DFT results

According to rev-vdW-DF2, the band of the O-H stretch of hydrogen-bonded OH bonded to Hf and Si (one mode per cell) at the reacting site before the step O-HfCl3* + H → O-HfCl2* + HCl (earlier: HfCl4 binds at O-H and loses Cl as HCl) on α-cristobalite SiO2(101) with 4.9 single silanols per nm² (1.6 nm² cell) (remark: such values missed their lab check in r2SCAN+rVV10) has a harmonic wavenumber of 3392 cm-1.
According to rev-vdW-DF2, the band of the Hf-O stretch of OH bonded to Hf (one mode per cell) at the reacting site before the step O-H* + SiH3(NSi2H6) → O-SiH3* + disilazane on hydroxylated monoclinic HfO2(-111) slab carrying 2.3 bridging and 2.3 terminal OH groups per square nanometer (1.3 nm² per periodic cell) (remark: such values missed their lab check in r2SCAN+rVV10; less sure, as it couples to atoms that were held) has a harmonic wavenumber of 517 cm-1.